Simulation summary

| formula | system | method | remark | adsorption energy before reaction (negative if bound) [eV] | reaction energy (from the separated reactants to the product) [eV] |
|---|---|---|---|---|---|
| hydroxylated α-cristobalite SiO<sub>2</sub>(101) (4.9 OH/nm², single silanols) | etch step (*O)3SiF + H2O(g) → (*O)2SiF(OH) + *OH (H2O breaking the Si-O back bond; biaxially strained by -4%), supercell cross-section 1.50 nm² | rev-vdW-DF2//r2SCAN+rVV10 | not checked against measurements | -0.66 | -0.31 |
| H-terminated Ge(100)-(2×1) (one H per dimer atom) | etch step (*Ge)2(*GeH)Ge(OH) + HF(g) → (*Ge)2GeF(OH) + *GeH2 (HF breaking the Ge-Ge dimer bond), supercell cross-section 1.28 nm² | rev-vdW-DF2//r2SCAN+rVV10 | not checked against measurements | -0.64 | -0.55 |
| H-terminated Si(100)-(2×1) (one H per dimer atom) | etch step (*Si)2(*SiH)SnH + HCl(g) → (*Si)(*SiH)SnHCl + *SiH (HCl breaking the Sn-Si back bond; Sn in place of the reacting Si atom), supercell cross-section 1.18 nm² | RPBE//r2SCAN+rVV10 | not checked against measurements | 0.12 | 0.26 |